When Pt substituting for Co in Co (Fm-3m) (1 in 27) is calculated with PBE, the D(E) averaged from about 0.4 eV below to about 0.4 eV above E_F is 1.137 states/eV per atom, the DOS spin polarization near E_F is -68.86 %, the total spin magnetic moment of the cell is 43.54 Bohr magnetons and the largest single-site spin moment (m_max) is 1.703 Bohr magnetons.
We ran PBE on Al substituting for Si (next to 4 Pd, 4 Si and 3 Ti) in TiPdSi2 (Pmn21) (1 in 16) (remark: doubtful: the average over energy may be far from the value at the Fermi level itself, and can even change the other way) and found that its D(E) averaged from about 0.4 eV below to about 0.4 eV above E_F is 0.436 states/eV per atom.
We ran PBE on RuIr (P-6m2) and found that its D(E) averaged from about 0.4 eV below to about 0.4 eV above E_F is 0.929 states/eV per atom.
When a neutral Nb-site vacancy (VNb) in ordered Ta0.5Nb0.5N (P-6m2) (36-atom supercell) is calculated with LDA, the D(E) averaged from about 0.4 eV below to about 0.4 eV above E_F is 0.214 states/eV per atom.
We ran PBEsol on Ti substituting for Sc in ScRu2 (P63/mmc) (25% Ti) (remark: doubtful: the average over energy may be far from the value at the Fermi level itself, and can even change the other way) and found that its D(E) averaged from about 0.4 eV below to about 0.4 eV above E_F is 1.059 states/eV per atom.
We ran WC on Ga-site Si (SiGa) (next to 1 N) in Ga2NP (P3m1) (12.5% Si doping) and found that its D(E) averaged from about 0.4 eV below to about 0.4 eV above E_F is 0.134 states/eV per atom.
We ran LDA on a neutral Nb-site vacancy (VNb) (site 2 of 2) in ordered NbW0.5Mo0.5S4 (Pmm2) (24-atom supercell) and found that its D(E) averaged from about 0.4 eV below to about 0.4 eV above E_F is 0.284 states/eV per atom.
When AgCuAl2 (R3m) is calculated with PBE, the D(E) averaged from about 0.4 eV below to about 0.4 eV above E_F is 0.318 states/eV per atom.
We ran PBE+D3(BJ) on MoReS4 (C2/m) and found that its D(E) averaged from about 0.4 eV below to about 0.4 eV above E_F is 0.409 states/eV per atom.
When Bi substituting for Zr in Zr2Ti3N5 (R-3m) (1 in 8) is calculated with r²SCAN, the D(E) averaged from about 0.4 eV below to about 0.4 eV above E_F is 0.380 states/eV per atom.
We ran LDA on a neutral Sn-site vacancy (VSn) in GaSnTe2 (P4/mmm) (32-atom supercell) and found that its D(E) averaged from about 0.4 eV below to about 0.4 eV above E_F is 0.509 states/eV per atom.
When ordered RuGe0.5Si0.5 (P4/mmm) is calculated with LAK, the D(E) averaged from about 0.4 eV below to about 0.4 eV above E_F is 0.168 states/eV per atom.
When Hf4N6TiZr (C2/m) is calculated with PBE, the D(E) averaged from about 0.4 eV below to about 0.4 eV above E_F is 0.337 states/eV per atom.
We ran PBEsol on C-site Si (SiC) (next to 4 Ta and 2 Zr) in C4Ta3Zr (Pm-3m) (1 in every 16 substituted) and found that its D(E) averaged from about 0.4 eV below to about 0.4 eV above E_F is 0.319 states/eV per atom.
We ran PW91 on rock-salt AsLa (Fm-3m) and found that its D(E) averaged from about 0.4 eV below to about 0.4 eV above E_F is 0.148 states/eV per atom.
When neutral antisite Li on the As sublattice (LiAs) in AsLiMn (P4/nmm) (24-atom supercell) is calculated with r²SCAN (remark: doubtful), the D(E) averaged from about 0.4 eV below to about 0.4 eV above E_F is 0.172 states/eV per atom.
When Ge4NiPd2Pt (Pm) is calculated with PBE, the D(E) averaged from about 0.4 eV below to about 0.4 eV above E_F is 0.292 states/eV per atom.
We ran PBE on Cu substituting for Co in Co2NiSi6 (Immm) (25% Cu) and found that its D(E) averaged from about 0.4 eV below to about 0.4 eV above E_F is 0.206 states/eV per atom.
When a neutral Ga interstitial (Ga(i)) in CuPt-ordered GaAs0.5Sb0.5 (28-atom supercell) is calculated with PBEsol (remark: doubtful), the D(E) averaged from about 0.4 eV below to about 0.4 eV above E_F is 0.114 states/eV per atom.
We ran PBEsol on a neutral Ti-on-Hf antisite in HfTiCO (R3m) (28-atom cell) and found that its D(E) averaged from about 0.4 eV below to about 0.4 eV above E_F is 0.369 states/eV per atom.
When Ta3NbN4 (Pm) is calculated with PBEsol, the D(E) averaged from about 0.4 eV below to about 0.4 eV above E_F is 0.317 states/eV per atom.
When Al substituting for Sn (site 1 of 3) in CuSn3O4 (P4mm) (8.33% Al) is calculated with LDA, the D(E) averaged from about 0.4 eV below to about 0.4 eV above E_F is 0.116 states/eV per atom.
We ran SCAN on neutral antisite P on the Sb sublattice (PSb) in ordered InP0.5Sb0.5 (R3m) (28-atom supercell) (remark: doubtful) and found that its D(E) averaged from about 0.4 eV below to about 0.4 eV above E_F is 0.034 states/eV per atom.
We ran PBEsol on ordered W0.6Mo0.4Si2 (C2/m) and found that its D(E) averaged from about 0.4 eV below to about 0.4 eV above E_F is 0.125 states/eV per atom.
We ran LDA on SnGe (P3m1) and found that its D(E) averaged from about 0.4 eV below to about 0.4 eV above E_F is 0.118 states/eV per atom.
When AlCu (P63/mmc) is calculated with LAK, the D(E) averaged from about 0.4 eV below to about 0.4 eV above E_F is 0.202 states/eV per atom.
When the neutral O interstitial (O(i)) in CFe2Li2S (P4mm) (24-atom supercell) is calculated with PBEsol, the D(E) averaged from about 0.4 eV below to about 0.4 eV above E_F is 0.496 states/eV per atom.
When a neutral Sn-on-Pb antisite in SnPb2SiGe4 (Amm2) (32-atom cell) is calculated with LDA, the D(E) averaged from about 0.4 eV below to about 0.4 eV above E_F is 0.150 states/eV per atom.
We ran vdW-DF-C09 on Nb3O6Sr (R3m) and found that its D(E) averaged from about 0.4 eV below to about 0.4 eV above E_F is 0.441 states/eV per atom.
When Cu-site Ni (NiCu) in lautite (AsCuS) (1 in every 8 substituted) is calculated with r²SCAN, the D(E) averaged from about 0.4 eV below to about 0.4 eV above E_F is 0.167 states/eV per atom.
We ran vdW-DF-cx on an ultrathin sheet of CNb2S2 and found that its D(E) averaged from about 0.4 eV below to about 0.4 eV above E_F is 0.279 states/eV per atom.
We ran PBE on B2 ScAg (Pm-3m) and found that its D(E) averaged from about 0.4 eV below to about 0.4 eV above E_F is 0.996 states/eV per atom, its unscreened plasma energy averaged over polarisation directions is 4.842 eV and its product of resistivity and electron mean free path, averaged over directions is 10.62 10⁻¹⁶ Ω m².